Calculated properties

According to DFT (r2SCAN), NaInO2 (R-3m) has a mean longitudinal polar phonon of 65 meV.